First-principles data

A (100)-oriented film of BiMgS2Br (about 13 Å thick (on the ordered crystal's own axes), with La for the outermost Bi) was studied in HISS, where its calculated band gap equals 2.34 eV.

Within r2SCAN+D3(BJ)-ATM+SOC, the (0001) facet of Ni3Ti-type Pt3Ti (4.5 Å film) is found to have a calculated band gap of 0.00 eV.

Within HISS+SOC, ordered Mg3PdAl0.5Ga0.5 [Pmm2] is found to have a calculated band gap of 0.00 eV.

Within hybrid DFT (HSE06), ScAl3As4S16 [I-4] is found to have a calculated band gap of 2.65 eV.

The (100) facet of Al5Ni3Ru2 [Cmmm] (4.1 Å film) was studied in hybrid DFT (HSE06), where its calculated band gap equals 0.00 eV.

In the lab, bulk GaMnNi2 (phase not stated) shows a band gap of 0 eV (metallic, no gap). Within DFT (PBEsol), the (100) facet of GaMnNi2 [I4/mmm] (5.6 Å film) is found to have a calculated band gap of 0.00 eV.

Within hybrid DFT (HSE06), CuPdNi3 [Cmcm] is found to have a calculated band gap of 0.00 eV.

Within HISS, a free-standing 2D crystal of silicon monoselenide [Cmc21] (1 layer) is found to have a calculated band gap of 1.57 eV.

Within HSE12s, the (100) facet of Ag2W5 [C2/m] (9.2 Å film) is found to have a calculated band gap of 0.00 eV.

Zn2Se3O [Pn-3m] was studied in DFT (r2SCAN), where its calculated band gap equals 0.00 eV.

Zr4PtGa [I422] was studied in hybrid DFT (HSE06), where its calculated band gap equals 0.00 eV.

Within HSE06+D3, SnHfSe4 [P21/m] is found to have a calculated band gap of 1.31 eV.